DFT results

gaseous AsHBr⁺, singlet, cation of: bromohydridoarsenic by ωB97X-D3(BJ) => Hirshfeld atomic charge of As 0.69 e, Hirshfeld atomic charge of H 0.06 e, Hirshfeld atomic charge of Br 0.26 e
tetragonal PbTiO3 [P4mm], interstitial Ta by DD-RSH-CAM (remark: the guest may have taken a host atom's site; this charge state isn't settled) => nearest-neighbour distance d<sub>NN</sub> of Ta (neighbour: O), charge +5 1.81 angstrom, nearest-neighbour distance d<sub>NN</sub> of Ta (neighbour: O), charge +4 1.81 angstrom, nearest-neighbour distance d<sub>NN</sub> of Ta (neighbour: O), charge +3 1.81 angstrom, nearest-neighbour distance d<sub>NN</sub> of Ta (neighbour: O), charge +2 1.80 angstrom
the reaction RhCp(CO)* → Rh(Cp)* + CO* on Rh(211) by harmonic transition-state theory on RPBE//rev-vdW-DF2 => log10 k<sub>fwd</sub> (s⁻¹) at 200 °C 9.6, log10 k<sub>fwd</sub> (s⁻¹) at 300 °C 10.2, log10 k<sub>fwd</sub> (s⁻¹) at 400 °C 10.6, log₁₀(k_−1/s⁻¹), reverse step, per site with θ = 1 for each reacting adsorbate, T = 300 °C 7.7
Sn on Ga's site with added H near the interface of amorphous Al2O3 on amorphous InGaZnO4, 2.5 Å into the amorphous InGaZnO4 from interface 1 by r²SCAN (remark: one site in one model; one charge is only metastable; the glass itself may hold the carrier; includes a wider rearrangement of the stack; the same calculation in HSE06 missed its lab check) => +2/0 trap level above the valence band edge of amorphous InGaZnO<sub>4</sub> 2.37 eV